According to DFT (PBEsol), the (110) face of La3ScZn4 (space group P4/mmm) (9.8 Å thick film) has a calculated band gap of 0.00 eV.
According to HSE06 hybrid DFT, the (100) face of LaInO (space group P4/nmm) (10.1 Å thick film) (remark: doubtful: it includes the strain energy of another functional's geometry) has a surface energy of 0.60 J/m².